When monoclinic Au11In9 [C2/m] is calculated with r2SCAN meta-GGA, the maximum ρλ over the transport axes is 18.9 ×10⁻¹⁶ Ω m². We ran r2SCAN meta-GGA on tetragonal Mo2Rh9Cu [P4/mmm] and found that its maximum ρλ over the transport axes is 15.1 ×10⁻¹⁶ Ω m². When tetragonal Y5Ga2Al [I4/mcm] is calculated with r2SCAN meta-GGA, the maximum ρλ over the transport axes is 53.1 ×10⁻¹⁶ Ω m² and the spin polarization of the current is -15 %. When Mg8Ni [I4/mmm] is calculated with r2SCAN meta-GGA, the maximum ρλ over the transport axes is 14.3 ×10⁻¹⁶ Ω m². When hexagonal Mg2Ni3As [P63/mmc] is calculated with r2SCAN meta-GGA, the maximum ρλ over the transport axes is 32.9 ×10⁻¹⁶ Ω m². We ran r2SCAN meta-GGA on hexagonal Nb3Se4 [P63/m] and found that its maximum ρλ over the transport axes is 296 ×10⁻¹⁶ Ω m². When rhombohedral Ce6NbO12 [R-3] is calculated with r2SCAN+U, the maximum ρλ over the transport axes is 186 ×10⁻¹⁶ Ω m² and the spin polarization of the current is 100 %. When hexagonal CeCo4B [P6/mmm] is calculated with r2SCAN meta-GGA, the maximum ρλ over the transport axes is 19.4 ×10⁻¹⁶ Ω m² and the spin polarization of the current is 57 %. When rhombohedral SrMg2Zn9 [R-3m] is calculated with r2SCAN meta-GGA, the maximum ρλ over the transport axes is 17.5 ×10⁻¹⁶ Ω m². We ran r2SCAN meta-GGA on orthorhombic Cu2PdTe4 [Imma] and found that its maximum ρλ over the transport axes is 17.9 ×10⁻¹⁶ Ω m². When monoclinic copper diselenide [C2/m] is calculated with r2SCAN meta-GGA, the maximum ρλ over the transport axes is 75.6 ×10⁻¹⁶ Ω m². We ran r2SCAN meta-GGA on orthorhombic Mn3B [Cmcm] and found that its maximum ρλ over the transport axes is 46.6 ×10⁻¹⁶ Ω m². We ran r2SCAN meta-GGA on ZrPt2Cu2 [C2/m] and found that its maximum ρλ over the transport axes is 16.7 ×10⁻¹⁶ Ω m². When BaSr3Pt [I4mm] is calculated with r2SCAN+rVV10, the maximum ρλ over the transport axes is 70.2 ×10⁻¹⁶ Ω m². When orthorhombic Y5In2Ga [Pbam] is calculated with r2SCAN meta-GGA, the maximum ρλ over the transport axes is 46.7 ×10⁻¹⁶ Ω m². When BaAu6Si2 [P4/mmm] is calculated with r2SCAN meta-GGA, the maximum ρλ over the transport axes is 25.1 ×10⁻¹⁶ Ω m². We ran r2SCAN meta-GGA on tetragonal W2CoPt [I4/mmm] and found that its maximum ρλ over the transport axes is 19.4 ×10⁻¹⁶ Ω m². We ran r2SCAN meta-GGA on orthorhombic TiVMo14 [Cmmm] and found that its maximum ρλ over the transport axes is 9.35 ×10⁻¹⁶ Ω m². We ran r2SCAN+rVV10 on monoclinic Y6PtAs2Te3 [C2/m] and found that its maximum ρλ over the transport axes is 48.0 ×10⁻¹⁶ Ω m². When orthorhombic SrCa4Rh2 [Ima2] is calculated with r2SCAN meta-GGA, the maximum ρλ over the transport axes is 36.4 ×10⁻¹⁶ Ω m². We ran r2SCAN meta-GGA on monoclinic Ti3Cr3Si5 [C2/m] and found that its maximum ρλ over the transport axes is 58.7 ×10⁻¹⁶ Ω m². We ran r2SCAN meta-GGA on hexagonal LaPtAs [P63/mmc] and found that its maximum ρλ over the transport axes is 113 ×10⁻¹⁶ Ω m². We ran r2SCAN+rVV10 on trigonal Pd2IrTe6 [P-31m] and found that its maximum ρλ over the transport axes is 26.2 ×10⁻¹⁶ Ω m². We ran r2SCAN+rVV10 on monoclinic PdTe2Se2 [C2/m] and found that its maximum ρλ over the transport axes is 39.5 ×10⁻¹⁶ Ω m². When TaNb4Pt [P21/m] is calculated with r2SCAN meta-GGA, the maximum ρλ over the transport axes is 12.1 ×10⁻¹⁶ Ω m². We ran r2SCAN meta-GGA on tetragonal Sc4AgAl3 [I4/mmm] and found that its maximum ρλ over the transport axes is 18.9 ×10⁻¹⁶ Ω m². When monoclinic Ca2Ir2Zn3Sn [Cm] is calculated with r2SCAN meta-GGA, the maximum ρλ over the transport axes is 58.5 ×10⁻¹⁶ Ω m². When tetragonal VNi2Ir [I-4m2] is calculated with r2SCAN meta-GGA, the maximum ρλ over the transport axes is 12.9 ×10⁻¹⁶ Ω m². We ran r2SCAN meta-GGA on Ba3AgAl4 [Pmmn] and found that its maximum ρλ over the transport axes is 230 ×10⁻¹⁶ Ω m². We ran r2SCAN meta-GGA on Ba4AgInO [Cmcm] and found that its maximum ρλ over the transport axes is 65.8 ×10⁻¹⁶ Ω m² and its spin polarization of the current is 2 %. We ran r2SCAN meta-GGA on orthorhombic ScCrMn [I212121] and found that its maximum ρλ over the transport axes is 75.8 ×10⁻¹⁶ Ω m². We ran r2SCAN meta-GGA on tetragonal Y2HfIr4Si3 [P-4m2] and found that its maximum ρλ over the transport axes is 34.9 ×10⁻¹⁶ Ω m².